Simulation summary

## baddeleyite-type hafnium dioxide, palladium-on-hafnium substitution, M_tot = 0 μ_B at q = -2, M_tot = 1 μ_B at q = -3
HISS results
remark: the host also self-traps holes; such barriers missed their lab check, and real ones can be far lower
classical barrier for hole capture at charge state -3 (configuration-coordinate diagram): 2.43 eV
Marcus barrier for valence-band hole capture by the -3 charge state: 2.07 eV